Calculated properties

Within rev-vdW-DF2//r²SCAN+rVV10, the etch reaction HfF4(s) + C2H6(g) → HfF3(C2H5)(g) + HF(g) of bulk HfF4 in C2/c (remark: only r2SCAN+rVV10 has a lab check's verdict) is found to have an overall reaction energy per atom removed of 4.25 eV.
Within r²SCAN+rVV10, the reaction Si-N + NH3 → Si-NH2 + H-N of one molecule with one Si-N bond in non-crystalline Hf₂Si₂O₅N₂ (at one 1.69 Å bond picked as typical, with the attacked Si bonded to 2 O and 2 N, and the leaving N to 3 Si at angles of 120° and 151° to the bond, with the molecule beside it, before it reacts) (remark: a learned potential made the glass; other bonds change too) is found to have a distance from the attacked Si to the leaving N of 1.69 Å, a distance from the attacked Si to the molecule's N of 4.74 Å, a distance from the molecule's N to the transferred H of 1.02 Å and a distance from the leaving N to the transferred H of 5.03 Å.
Within ωB97X-D3(BJ), the transition state of the gas-phase reaction CH3C(O)OH + SiF(OSiH3)3 → HF + Si(OSiH3)3(OC(O)(CH3)) (singlet path; second reactant: a molecular model of a fluoride; surface modeled: silica) is found to have a Si-O distance (forming bond) of 1.75 Å and a Si-O Mayer bond order (forming bond) of 0.82.
AlH* → Al* + H* on W(110) was studied in r²SCAN+rVV10//rev-vdW-DF2 (remark: this method puts whole depositions too far uphill), where its reaction energy (each species adsorbed separately) equals -0.43 eV.